Calculated properties

A sheet of BiSBr (+1.5% biaxial strain in its plane) was studied in HSEsol, where its electron affinity equals 5.2 eV.

Be<sub>2</sub>HgCdS<sub>4</sub> (space group P3m1, #156) ([0001] axis strained by +1.5%, remaining dimensions unchanged) was studied in PET-OMat-S (machine-learned potential), where its energy relative to the unstrained cell equals 2.139 meV/atom and its uniaxial stress, positive in tension equals 2.277 GPa.

GeZnO<sub>2</sub> (space group P4/nmm, #129) was studied in SCAN, where its density of states within about 0.2 eV of the Fermi level equals 0.137 states/eV per atom.

Within PBEsol, GeSiO<sub>4</sub> (space group P-42<sub>1</sub>m, #113) (+1.5% axial strain in the [001] direction) is found to have a lattice constant a of 4.284 Å, a lattice constant c of 5.665 Å, a density of 5.261 g/cm³, a mean distance to the nearest neighbour of 1.806 Å, a shortest distance from O to its first shell of neighbours of 1.790 Å and a longest distance from O to its first shell of neighbours of 1.894 Å.

Within PBE, ScBAs2 (space group Cm) (-3% biaxial strain in the (001) plane) is found to have a lattice constant a of 14.95 Å, a lattice constant b of 3.343 Å, a lattice constant c of 8.438 Å, a density of 5.061 g/cm³, a mean distance to the nearest neighbour of 2.220 Å and a shortest distance from Sc to its first shell of neighbours of 2.496 Å.

Within MACE-MPA-0 (machine-learned potential), FeCoF2Cl2 (space group Cmmm) is found to have a bulk modulus of 65 GPa.

Within r²SCAN, wurtzite SiGe (space group P63mc) (+1.5% biaxial strain in the (0001) plane) is found to have a lattice constant a of 3.972 Å, a lattice constant c of 6.443 Å, a density of 3.799 g/cm³, a mean distance to the nearest neighbour of 2.424 Å, a shortest distance from Ge to its first shell of neighbours of 2.424 Å and a longest distance from Ge to its first shell of neighbours of 2.428 Å.

InAg<sub>2</sub> (space group P6<sub>3</sub>/mmc, #194) was studied in PBE, where its density of states within about 0.2 eV of the Fermi level equals 0.278 states/eV per atom.

In7GaTeSe7 (space group P3m1) (+3% shear strain between [11-20] and [1-100]) was studied in rev-vdW-DF2, where its mean distance to the nearest neighbour equals 2.661 Å, its shortest distance from In to its first shell of neighbours equals 2.633 Å and its longest distance from In to its first shell of neighbours equals 2.816 Å.

Within PET-OMAD-S (machine-learned potential), Ge<sub>5</sub>Sn<sub>3</sub> (space group P3m1, #156) is found to have a volume of 27 Å³/atom.

CuNi (space group P-6m2) (on the lattice of PdNi) was studied in LDA, where its calculated band gap equals 0.0 eV.

Within MACE-MPA-0 (machine-learned potential), TaLaCd<sub>2</sub>N<sub>4</sub> (space group I-4m2, #119) (at a pressure of 3 GPa) is found to have a volume of 14 Å³/atom.

Within PBEsol, Cu2InGaO4 (space group P-3m1) (remark: doubtful) is found to have a hole mass (harmonic mean over directions) of 2.931 m_e.

Within PBEsol, PbTiO4 (space group Cmmm) is found to have a volume of 12 Å³/atom.

Within PET-OMat-S (machine-learned potential), GaY<sub>2</sub>ScN<sub>4</sub> (space group Cm, #8) (at a pressure of 7.5 GPa) is found to have a volume of 14 Å³/atom.

Within PBEsol, Ir3AuAlB7 (space group Pm) is found to have a volume of 11 Å³/atom.